Calculated properties

With HSE, we obtain for a neutral N vacancy (next to 6 Zr) in CaZr3N4 (P63/mmc) (48-atom cell) a density of states within about 0.4 eV of the Fermi level of 0.222 states/eV per atom.